Computed values

Rb4SnO4 in P-1, No. 2, T/K = 300; r2SCAN meta-GGA; median free path (heat carriers): 9.2 nm; median speed (heat carriers): 1.6 km/s; median lifetime (heat carriers): 5.4 ps
Cs3Cr2Cl9 in P63/mmc, No. 194, T/K = 300; r²SCAN+U+rVV10; median free path (heat carriers): 16 nm; median speed (heat carriers): 1.5 km/s; median lifetime (heat carriers): 8.0 ps